Calculated properties

Calculations on gaseous GaMe2(OH2) (name: aquadimethylgallium) with G0W0@ωB97X-D3(BJ)//ωB97X-D3(BJ) (remark: not checked against measurements) yield a binding energy of occupied level 1, counted from the highest, with levels of like energy grouped of 6.4 eV, a binding energy of occupied level 2, counted from the highest, with levels of like energy grouped of 9.2 eV, a binding energy of occupied level 3, counted from the highest, with levels of like energy grouped of 9.6 eV, a binding energy of occupied level 4, counted from the highest, with levels of like energy grouped of 11.9 eV, a binding energy of occupied level 5, counted from the highest, with levels of like energy grouped of 12.4 eV and a binding energy of occupied level 6, counted from the highest, with levels of like energy grouped of 13.4 eV. Calculations on an O vacancy in amorphous In-Mg oxide (In:Mg = 5:1) (Fermi level at the conduction band minimum, against ½O2) with r2SCAN (remark: a learned potential made the glass; not checked against measurements; some of its traps are shallow in r2SCAN, and may ionise in a larger cell) yield a root-mean-square deviation of the formation energy from its site average, charge 0 of 0.42 eV. With r²SCAN-D4//ωB97X-D3(BJ), we obtain for the gas-phase CoCl₂···Si₂H₆ adduct formed prior to ligand exchange to CoHCl and SiH₃SiH₂Cl (quartet) (remark: not checked against measurements) an enthalpy change from the free reactants at 298 K of -47.8 kJ/mol. With r²SCAN+rVV10, we obtain for a CuInP2S6-type monolayer of CuYP2Se6 (in a form with the mobile ion in the middle plane, moved towards the phosphorus, on the polar form's lattice) (remark: not checked against measurements) an energy difference ΔE vs. the polar structure of 24.95 meV per 10-atom cell. With r²SCAN+rVV10 on rescaled r²SCAN geometries, we obtain for interstitial Br in IrSi (Pnma) (another low site, Br next to 4 Ir and 5 Si, host Si/Ir displaced off the lattice sites, 1.07 Å from the nearest ideal Ir site) (remark: not checked against measurements; the lowest interstitial has a host atom off its site, which may take a high barrier to reach; the small cell strains the interstitial, raising its energy) a ZPE-uncorrected site energy measured from the r2SCAN-preferred bromine site (coordination of 6 Ir and 3 Si, host silicon displaced off the lattice sites) of 0.08 eV. With r2SCAN, we obtain for dissolved Mo in Al (Fm-3m) (remark: this method missed its lab check on differences between solutes) an activation energy for vacancy-mediated diffusion at equilibrium, referenced to the most stable site of 3.18 eV. Calculations on the band of the bend of OH bonded to Hf (one mode per cell) at the reacting site before the step O-H* + HfCl4 → O-HfCl3* + HCl on amorphous HfO₂ with 6.7 OH/nm² (1.2 nm² cell) with r²SCAN+rVV10 (remark: such values missed their lab check in r2SCAN+rVV10; one small patch, and a learned potential made the glass) yield an ω_harm of 822 cm^-1 and a harmonic wavenumber with deuterium substituted for hydrogen of 611 cm^-1. Calculations on an In atom (bonded to 6 O at 2.06 to 2.44 Å) in amorphous In-Ga-O with In:Ga = 2:1 (defect-free, quenched sample 7) with r²SCAN with semicore states (remark: such values missed their lab check, which had only other elements; a learned potential made the glass) yield an indium-115 quadrupolar coupling C_Q of -210 MHz. Calculations on a Si atom (bonded to 4 O at 1.59 to 1.65 Å; 3.3 Å from the defect's centre; 2.0 Å into the amorphous SiO2 from the interface) at a Si dangling bond (backed by three C) (charge 0; spin moment 1 μB; 0.4 Å into the 4H-SiC from the interface) in a stack of SiO2 on 4H-SiC(1-100) with HSE06 ΔSCF (remark: atoms' shifts narrowly missed their lab check; one small model of the interface; the mean of any spin-split line; the frozen core made Si's shifts 12% too large in test molecules) yield a change in the same atom's Si 2p binding energy on introducing the defect of -0.02 eV. Calculations on Mn on Si's site in Si2N2O (Cmc21) (charge 0, spin 3/2, about C1 symmetry, nucleus: Mn with 1 O at 1.77 Å and 3 N at 1.81 to 1.84 Å, part of the defect and with the most spin) with r²SCAN on HSE06 geometries yield a N↑ − N↓ in the atom's Voronoi cell of 2.695 electrons. Calculations on the removal of one surface atom as SiH4(g) on H-covered 4H-SiC(11-20) (bare starting surface, 18.6 H nm⁻²) (1.07 nm² cell) with r²SCAN+rVV10 (remark: not checked against measurements; a rebuilt layer, which a real surface needn't reach; an upper bound) yield a lowest removal energy found among the sites, with any ligands supplied by the surface of 3.15 eV. With r²SCAN+rVV10, we obtain for a free-standing (211) slab of antipolar orthorhombic (Pbca) ZrO₂ with 5 cation layers (indexed on a 10.1 × 5.3 × 5.1 Å cell, with 4 × (O replaced by 2 F) on each face per 91 Å² cell) (remark: not checked against measurements; the k-mesh can miss a band edge) an Eea relative to the bulk conduction-band edge (mean of both sides) of 3.94 eV.